[r2SCAN] Nb-Pd-Ga compound NbPdGa in #107: phonon-limited in-plane resistivity ρab at 300 K = 14.40 μΩ cm, phonon-limited electrical resistivity ρc at 300 K = 17.14 μΩ cm, electron-phonon coupling strength λ = 0.313, mean free path of electrons at 300 K = 12.26 nm
[r2SCAN] Mg-Ti-Cu-In compound MgTiCu4In2 in #123: phonon-limited in-plane resistivity ρab at 300 K = 21.29 μΩ cm, phonon-limited electrical resistivity ρc at 300 K = 14.15 μΩ cm, electron-phonon coupling strength λ = 0.268, mean free path of electrons at 300 K = 9.613 nm
[r2SCAN] Sr2IrGa in R3m: phonon-limited in-plane resistivity ρab at 300 K = 22.61 μΩ cm, phonon-limited electrical resistivity ρc at 300 K = 44.03 μΩ cm, electron-phonon coupling strength λ = 0.301, mean free path of electrons at 300 K = 10.05 nm
[r2SCAN] Y-Zr-Zn compound Y2ZrZn in #99, cell parameters taken from Sc2ZrZn (remark: doubtful): phonon-limited in-plane resistivity ρab at 300 K = 108.2 μΩ cm, phonon-limited electrical resistivity ρc at 300 K = 169.0 μΩ cm, electron-phonon coupling strength λ = 1.671, mean free path of electrons at 300 K = 1.182 nm
[r2SCAN] TaGeSb in P4/nmm: phonon-limited in-plane resistivity ρab at 300 K = 40.01 μΩ cm, phonon-limited electrical resistivity ρc at 300 K = 74.28 μΩ cm, electron-phonon coupling strength λ = 0.265, mean free path of electrons at 300 K = 7.994 nm
[r2SCAN] MgZr2Al in I4/mmm: phonon-limited in-plane resistivity ρab at 300 K = 32.33 μΩ cm, phonon-limited electrical resistivity ρc at 300 K = 85.77 μΩ cm, electron-phonon coupling strength λ = 0.631, mean free path of electrons at 300 K = 3.250 nm
[PBEsol] Cu2Zn3 in P-3m1, on the lattice of Cu2Al3: phonon-limited in-plane resistivity ρab at 300 K = 9.700 μΩ cm, phonon-limited electrical resistivity ρc at 300 K = 10.57 μΩ cm, electron-phonon coupling strength λ = 0.627, mean free path of electrons at 300 K = 8.422 nm [measured: unstrained Cu0.4Zn0.6 (alloy, γ, I-43m): resistivity 12 μΩ cm (298 K, approximate, read from composition curve)]
[r2SCAN] Ta-Pt-Al compound TaPtAl in #107: phonon-limited in-plane resistivity ρab at 300 K = 18.76 μΩ cm, phonon-limited electrical resistivity ρc at 300 K = 14.62 μΩ cm, electron-phonon coupling strength λ = 0.247, mean free path of electrons at 300 K = 17.46 nm
[r2SCAN] Mg-Mo-Pt compound MgMoPt6 in #123: phonon-limited in-plane resistivity ρab at 300 K = 24.41 μΩ cm, phonon-limited electrical resistivity ρc at 300 K = 59.93 μΩ cm, electron-phonon coupling strength λ = 0.294, mean free path of electrons at 300 K = 5.875 nm
[r2SCAN] Ti4AuAsC2 in P-6m2, on the lattice of Ti4AuAsN2: phonon-limited in-plane resistivity ρab at 300 K = 45.91 μΩ cm, phonon-limited electrical resistivity ρc at 300 K = 95.75 μΩ cm, electron-phonon coupling strength λ = 0.930, mean free path of electrons at 300 K = 3.171 nm
[r2SCAN] Y4ZnAl3 in P4/mmm: phonon-limited in-plane resistivity ρab at 300 K = 22.38 μΩ cm, phonon-limited electrical resistivity ρc at 300 K = 25.73 μΩ cm, electron-phonon coupling strength λ = 0.228, mean free path of electrons at 300 K = 9.710 nm
[PBEsol] Pd-Ni-Sn compound Pd2NiSn in #123 (remark: doubtful): phonon-limited in-plane resistivity ρab at 300 K = 55.98 μΩ cm, phonon-limited electrical resistivity ρc at 300 K = 47.04 μΩ cm, electron-phonon coupling strength λ = 0.153, mean free path of electrons at 300 K = 14.61 nm